DFT results

amorphous InGaZnO4 (cooled at 270 K/ps), O atom (bonded to 2 In and 1 Ga; 3.83 Å from the defect) at an O vacancy (charge 0; the missing O was bonded to 2 In and 2 Zn; nearest metals In at 1.4 Å, Zn at 2.0 Å, Zn at 2.0 Å, Zn at 3.3 Å and Ga at 3.3 Å); LAK on r²SCAN geometries (remark: such values missed their lab check; a learned potential made the glass; the structure isn't a minimum in HSE06; includes a lasting rearrangement of the glass); NQCC C_Q for ¹⁷O 5.05 MHz